Simulation summary

formula & space group & case & theory & remark & result \\
\hline
BaSrSn2N4 & I-4 & +0.5% uniaxial strain along [110] & PET-MAD-S 1.6 (machine-learned potential) & - & energy relative to the unstrained cell 0.002 meV/atom; uniaxial stress, positive in tension 0.075 GPa \\
MgYScHfO$_6$ & R3, No. 146 & -3.6% (0001) biaxial strain & DFT (PBEsol) & - & lowest optical phonon at the zone centre (negative if imaginary) 147.0 cm⁻¹; mean electronic relative permittivity 4.343; long-wavelength refractive index (mean over directions) 2.084; birefringence (extraordinary less ordinary index) -0.012 \\
Cs6OPo2 & P-3m1 & - & r2SCAN+D3(BJ)-ATM & without LO-TO splitting & highest zone-center phonon 218 cm⁻¹ \\
AuGaS$_2$ & I$\bar{4}$2d, No. 122 & - & r2SCAN+SOC & - & volume 21 Å³ per atom \\
B2 CoHf & Pm-3m & on the lattice of CoIn & HISS & without LO-TO splitting & highest zone-center phonon 172 cm⁻¹ \\
MgSrF$_2$ & R$\bar{3}$m, No. 166 & - & PET-MAD-S 1.6 (machine-learned potential) & - & shear modulus (Hill average) 12.02 GPa; Young's modulus (Hill average) 33.11 GPa; elastic constant C11 53.28 GPa; elastic constant C12 50.90 GPa; elastic constant C13 20.47 GPa; elastic constant C33 120.3 GPa \\
Mg$_2$CdZnO$_4$ & P4mm, No. 99 & -1.5% (001) biaxial strain & MACE-MPA-0+D3(BJ) (machine-learned potential) & - & volume 11 Å³ per atom \\
ScYS3 & R3c & - & r2SCAN meta-GGA & - & lowest optical phonon at the zone centre (negative if imaginary) 101.1 cm⁻¹; mean electronic relative permittivity 6.490; long-wavelength refractive index (mean over directions) 2.547; birefringence (extraordinary less ordinary index) -0.005 \\
Sc$_2$AlN$_3$ & P$\bar{3}$m1, No. 164 & -1.5% (0001) biaxial strain & r2SCAN meta-GGA & - & energy relative to the unstrained cell 8.664 meV/atom; mean in-plane stress, positive in tension -8.765 GPa \\
In3AlP2As2 & C2 & - & HSE06 hybrid DFT & - & theoretical band gap 1.5 eV \\
RuCuGa2 & Fm-3m & - & MS-B86bl & - & formation energy -0.2 eV per atom \\
AlB5P5As & Pm & +1% uniaxial strain along [010] & r2SCAN meta-GGA & - & longest distance from P to its first shell of neighbours 2.265 Å; mean transverse strain -0.126 % \\